Computed values

Crystal & System & Method & Remark & Result \\
\hline
layered hexagonal (held flat) GaN with Sc on 16.7% of the cation sites & clamped to the wurtzite phase's (0001) plane at -3% biaxial strain, one quasi-random Ga40Sc8N48 cell & r²SCAN+rVV10 & not checked against measurements & cell length a 3.138 Å; c lattice parameter 5.739 Å \\
random hcp Ru0.917Ti0.083 alloy & - & r2SCAN meta-GGA & - & unit cell parameter a 2.712 Å; lattice constant c 4.289 Å; mean nearest-neighbour Ru-Ru distance 2.681 Å; Ru-Ti bond length (average) 2.697 Å; mean nearest-neighbour Ti-Ti distance 2.823 Å \\